formula	space group	method	theoretical bandgap energy [eV]
CrInBaF6	P3m1, No. 156	hybrid DFT (HSE06)	4.01
SnPt2Te3	P-3m1, No. 164	hybrid DFT (HSE06)	0.00
MgLiPSe4	I-4, No. 82	hybrid DFT (HSE06)	2.66
FeAgCl3	C2/m, No. 12	hybrid DFT (HSE06)	3.48
tantalum(V) oxybromide	C2/m, No. 12	hybrid DFT (HSE06)	3.38
Pu2LaRb3Se6	C2/m, No. 12	hybrid DFT (HSE06)	2.05
NiPd3	Cmcm	hybrid DFT (HSE06)	0.00
Mn2SrTlBr8	P-3, No. 147	hybrid DFT (HSE06)	0.00